First-principles data

anion-doped polar o-HfO2 with 3.12% of the anion sites occupied by N and 1.56% of the O sites vacant as charge compensation, (111) film under -2% biaxial epitaxial strain, Hf32O61N2 cell | DFT (LDA) (remark: not checked against measurements) | mean static permittivity (at fixed strain) 20.3 | static permittivity normal to the film (at fixed strain) 21.5 | mean optical permittivity 5.26 | static permittivity along the long axis a (at fixed strain) 18.3 | static permittivity along b (at fixed strain) 21.5 | static permittivity along the polar axis c (at fixed strain) 21.1
amorphous InGaZnO4 cooled from the melt at 270 K/ps, O atom (bonded to 1 In, 1 Ga and 1 Zn; 2.46 Å from the defect) at an O vacancy (charge +2; the missing O was bonded to 1 In, 1 Ga and 1 Zn; nearest metals Zn at 1.7 Å, In at 2.1 Å, Ga at 2.9 Å, Zn at 3.2 Å and Zn at 3.5 Å) | DFT-r2SCAN (remark: such values missed their lab check; a learned potential made the glass; includes a lasting rearrangement of the glass) | quadrupole coupling C_Q of ¹⁷O 5.58 MHz | field-gradient asymmetry η 0.28
α-cristobalite SiO2(101) with a single-silanol density of 4.9 nm⁻², reaction O-SiH2(NEt2)* + NH2 → O-SiH(NEt2)* + NH3 (hydrogen abstraction by a radical; following O-H* + SiH2(NEt2)2 → O-SiH2(NEt2)* + HNEt2; the grafted Si is bonded to one O of the surface), cell area 1.63 nm² | r²SCAN+rVV10 | zero-point correction to the activation barrier (from the adsorbed state) -0.03 eV | zero-point correction to the transition-state energy (relative to the separated reactants) 0.06 eV | zero-point correction to the reaction energy (from the separated reactants to the separated products) 0.15 eV
Ce-doped t-HfO2 (P42/nmc, 6.25% Ce on cation sites), film constrained in plane to the (111) net of the polar phase, biaxially strained by +2%, own lowest-energy orientation, alloy modeled by one Hf30Ce2O64 SQS | r²SCAN+rVV10 (remark: this method missed its lab check; the tetragonal cell is distorted, and is tetragonal only on average) | mean static permittivity (at fixed strain) 25.1 | static permittivity normal to the film (at fixed strain, with its fourfold axis at about 55° to the film's normal) 24.1 | lowest principal static permittivity (at fixed strain) 19.0 | middle principal static permittivity (at fixed strain) 27.3 | highest principal static permittivity (at fixed strain) 29.1
CCO* → C2* + O* on Ru(0001) precovered with 13.8 O/nm², supercell area of 1.02 nm² | optB88-vdW//rev-vdW-DF2 (remark: the same calculation in rev-vdW-DF2 missed its lab check on clean surfaces' barriers) | activation barrier from the adsorbed reactant 4.47 eV | reverse activation barrier from the separately adsorbed products 0.76 eV | energy of the transition state less that on the clean surface, both relative to the gas 4.15 eV
o-HfO2 (Pca21, orthorhombic), Hf-site Ta (Ta_Hf), total magnetic moment 0 μB for q = -3 and 1 μB for q = -4 | HISS (remark: such values missed their lab check) | relaxation energy (charge -3, from the geometry of charge -4) 1.33 eV | Huang Rhys factor (charge -3, from the geometry of charge -4) 62 | effective phonon energy (charge -3, along the -3/-4 configuration coordinate) 18 meV | relaxation energy (charge -4, from the geometry of charge -3) 1.01 eV | Huang Rhys factor (charge -4, from the geometry of charge -3) 53 | effective phonon energy (charge -4, along the -3/-4 configuration coordinate) 14 meV
CCHCHCHO/Mo(321) adsorption system | rev-vdW-DF2 | net Bader charge on the adsorbate -2.07 e | work function change on adsorption (one adsorbate per 1.11 nm²) -0.29 eV | highest harmonic wavenumber of the adsorbate 3049 cm-1
Cu_5 cluster on Si(110):H with each top-layer Si atom bonded to one H | r²SCAN+rVV10 (remark: this method missed its lab check; reactions weren't searched for, so a lower one may exist) | energy of a form that breaks surface bonds, relative to the lowest intact form -3.68 eV